DFT results

[mBJ] Na2Zn2O3 (P2_1/c, no. 14), biaxial ε∥ = -1.2%, (100) plane: calculated lowest direct bandgap = 3.228 eV
[PBE] Sc2InAlN4 (C2/m, no. 12): calculated energy gap = 1.59 eV
[MACE-MPA-0 (machine-learned potential)] Sr2HfTiO6 (Amm2, no. 38), uniaxial [010] strain of -4.5%, laterally clamped: energy relative to the unstrained structure = 24.25 meV per atom, uniaxial stress (tension positive) = -13.61 GPa
[PBEsol] Ag5NiSn2 (Pmm2, no. 25): Debye temperature (elastic) = 228.1 K
[PBE] Cu2NiO4 (Imma), -1.5% biaxial strain in the (001) plane, other dimensions held: calculated energy gap = 0.00 eV
[PET-OMat-S (machine-learned potential)] L12 Ni3Ge (Pm-3m): heat of formation = -0.28 eV atom⁻¹; vs experiment: formation enthalpy = -117 kJ/mol
[PET-OMat-S+D3(BJ) (machine-learned potential)] Ga5Al3As2Sb6 (Pm, no. 6), uniaxial [010] strain of +2.4%, laterally clamped: energy relative to the unstrained structure = 4.552 meV per atom, uniaxial stress (tension positive) = 2.162 GPa
[MACE-MPA-0 (machine-learned potential)] CaIrO2S (P4/mmm, no. 123): second-order elastic constant C44 = 27.95 GPa, polycrystalline Poisson's ratio ν (Hill average) = 0.332, isotropic aggregate VP = 5.490 km/s, speed of sound (shear waves, polycrystal) = 2.757 km/s, Debye temperature (elastic) = 371.1 K